RPBE on r²SCAN geometries predicts that Ge on Ti's site in amorphous Ti38B25N37 (mean over sites) (remark: not checked against measurements; a learned potential made the glass; other atoms move most in some hops; some hops don't start from their lowest state; sites were chosen for an easy hop of the host's atom) has a vacancy exchange barrier with a neighboring Ti vacancy of 0.44 eV and an activation energy of the vacancy hop relative to that of Ti itself (difference in barriers minus vacancy binding) of -0.84 eV.
PBEsol on r²SCAN geometries gives Pt substituting for Ti in amorphous Ti35Al15N50 (site-averaged) (remark: not checked against measurements; a learned potential made the glass; sites were chosen for an easy hop of the host's atom) a vacancy exchange barrier with a neighboring Ti vacancy of 1.00 eV.